DFT results

At the DFT-r2SCAN level, MnZnOTe (P3m1) shows a density of states N(E) averaged over approximately EF ± 0.2 eV of 0.059 states/eV per atom, a spin polarisation near the Fermi level of 53.43 % and a highest spin magnetic moment among all atomic sites of 4.530 Bohr magnetons.